First-principles data

Calculations on RbKPtI6 (F-43m) with PW91 yield a formation energy of -0.92 eV/atom. With DFT (PBE), we obtain for Al2 In1 N4 Sc1 (P1) (P1-type order, 56% pairs of dissimilar atoms) a formation energy of -1.04 eV/atom. Calculations on Ru2CoPtSi8 (P4mm) with DFT (PBE) yield a formation energy of -0.36 eV/atom. With RPBE, we obtain for NiPtS2 (P-3m1) (remark: doubtful: it includes the strain energy of another functional's geometry) a formation energy of 0.04 eV/atom. Calculations on cubic Laves phase ZrZn2 with MS2 yield a formation energy of -0.33 eV/atom. In the lab, it shows a formation enthalpy of -148 kJ/mol, or -0.512 eV/atom (298 K). Calculations on MnP-type tungsten monophosphide with DFT (PBE) yield a formation energy of -0.38 eV/atom. Calculations on Al3 Fe3 O4 S4 (R3m) with DFT (PBEsol) (remark: doubtful: it includes the strain energy of another functional's geometry) yield a formation energy of -1.22 eV/atom. Calculations on Cd3 O8 Sn5 (Cm) with r²SCAN+rVV10 (remark: doubtful: it includes the strain energy of another functional's geometry) yield a formation energy of -1.22 eV/atom. With DFT (PBEsol), we obtain for S3 Si1 Zn1 (R3c) (remark: doubtful: it includes the strain energy of another functional's geometry) a formation energy of -0.49 eV/atom. Calculations on Ag1 F10 Mn3 (Fddd) with PBE+U yield a formation energy of -2.58 eV/atom. Calculations on barium aluminum tantalate (P4/mmm) with DFT (PBEsol) (remark: doubtful: it includes the strain energy of another functional's geometry) yield a formation energy of -3.02 eV/atom. Calculations on Hf1 Ni1 O3 (R-3) (magnetic ordering: ferromagnetic) with DFT (PBE) yield a formation energy of -2.29 eV/atom. With PET-MAD-S 1.6 (machine-learned potential), we obtain for B3 In1 Sb4 (Pm) a formation energy of 0.41 eV/atom. Calculations on ScInGa2Se6 (P-3m1) with SevenNet-l3i5 (machine-learned potential) yield a formation energy of -0.75 eV/atom. With PBE+U, we obtain for Li1 Nb1 O4 V1 (P4322) a formation energy of -2.69 eV/atom. Calculations on a sheet of TaSnSe2S2 with PET-OMat-S (machine-learned potential) yield a formation energy of -0.63 eV/atom. Calculations on Al2 Ir1 Li1 (Fm-3m) with DFT (PBEsol) yield a formation energy of -0.71 eV/atom. With MACE-MPA-0+D3(BJ) (machine-learned potential), we obtain for Bi1 Sb1 Te2 (P3m1) a formation energy of -0.16 eV/atom. Calculations on Br2 P1 Pb1 Sc1 (P-6m2) with rVV10 yield a formation energy of -0.79 eV/atom. With PBE+D3, we obtain for B1 Mg6 N1 Zn2 (P4/mmm) (remark: doubtful: it includes the strain energy of another functional's geometry) a formation energy of -0.04 eV/atom. Calculations on CuGaI3Br (Cm) with PBE+D3(BJ) yield a formation energy of -0.60 eV/atom. With DFT (PBE), we obtain for ZrTiSiGe (Pm) (remark: doubtful: it includes the strain energy of another functional's geometry) a formation energy of -0.74 eV/atom. Calculations on La1 Na1 O6 Zr2 (Pmm2) with SevenNet-0 (machine-learned potential) yield a formation energy of -3.13 eV/atom. Calculations on Cs2Pb2Cl3Br3 (P-4m2) with r²SCAN+rVV10+SOC (remark: doubtful: it includes the strain energy of another functional's geometry) yield a formation energy of -1.66 eV/atom. Calculations on Ga1 Li2 O4 Rh1 (P-3m1) with AM05 yield a formation energy of -1.42 eV/atom. Calculations on Cu1 In1 S1 Se1 (Pmm2) with DFT (PBEsol) yield a formation energy of -0.46 eV/atom. Calculations on F2 S1 Ta1 (P4/mmm) with DFT (PBEsol) yield a formation energy of -2.01 eV/atom. Calculations on C2 O6 Ti1 (C222) with DFT (PBE) yield a formation energy of -1.53 eV/atom. Calculations on As3 Ga5 P1 Sb1 (Cm) with DFT (PBEsol) yield a formation energy of -0.27 eV/atom. Calculations on MgIn2S2Se2 (C2) with DFT (PBEsol) yield a formation energy of -0.76 eV/atom. With MACE-MPA-0 (machine-learned potential), we obtain for Cr2 N5 Ti3 (C2/m) a formation energy of -1.25 eV/atom. With PBE+U, we obtain for Na1 Ni2 O3 (C2/m) a formation energy of -1.28 eV/atom.